Calculated properties

the gas-phase dissociation Te(OH)(OEt)⁻ → Te(OH)⁻ + OEt; ωB97M-V//ωB97X-D3(BJ) (remark: not checked against measurements; a structure keeps a stray imaginary mode); energy of dissociation at 0 K 1.59 eV
gas-phase dissociation ZnMe(iBu)⁺ → ZnMe⁺ + iBu; ωB97M-V//ωB97X-D3(BJ) (remark: not checked against measurements); energy of dissociation at 0 K 1.91 eV
GaClBr2⁺ → Cl⁺ + GaBr2 in the gas phase; ωB97M-V//ωB97X-D3(BJ) (remark: not checked against measurements); energy of dissociation at 0 K 6.51 eV
gas-phase dissociation BCl2(NMe3)⁺ → BCl(NMe3)⁺ + Cl; ωB97M-V//ωB97X-D3(BJ) (remark: not checked against measurements); energy of dissociation at 0 K 5.33 eV
gas-phase dissociation InMe(acac)⁻ → In(acac)⁻ + CH3, acac: acetylacetonato; ωB97M-V//ωB97X-D3(BJ) (remark: not checked against measurements); energy of dissociation at 0 K 2.31 eV
the gas-phase dissociation InMe(iPr)⁺ → In(iPr) + CH3⁺; ωB97M-V//ωB97X-D3(BJ) (remark: not checked against measurements); energy of dissociation at 0 K 5.22 eV
gas-phase dissociation BMeBr⁺ → BMe + Br⁺; ωB97M-V//ωB97X-D3(BJ) (remark: not checked against measurements); energy of dissociation at 0 K 8.34 eV
gas-phase dissociation TiCp(NMe2)3⁻ → TiCp(NMe2)2 + NMe2⁻; ωB97M-V//ωB97X-D3(BJ) (remark: not checked against measurements); energy of dissociation at 0 K 2.91 eV
gas-phase dissociation IrCp(NMe3)⁺ (rearranged) → Ir(NMe3) + Cp⁺; ωB97M-V//ωB97X-D3(BJ) (remark: not checked against measurements); energy of dissociation at 0 K 6.49 eV
unimolecular decomposition RhBr(CO)⁻ → Br + Rh(CO)⁻ in vacuum; ωB97M-V//ωB97X-D3(BJ) (remark: not checked against measurements; unsure, as CCSD(T) disagrees); energy of dissociation at 0 K 4.63 eV
gas-phase reaction Zr(OH)⁻ → Zr⁻ + OH; ωB97M-V//ωB97X-D3(BJ) (remark: not checked against measurements; an atom's spin-orbit lowering may be too small); energy of dissociation at 0 K 5.33 eV
gas-phase dissociation GaF3(NCMe)⁻ → GaF2(NCMe) + F⁻, NCMe: acetonitrile; ωB97M-V//ωB97X-D3(BJ) (remark: not checked against measurements); energy of dissociation at 0 K 3.36 eV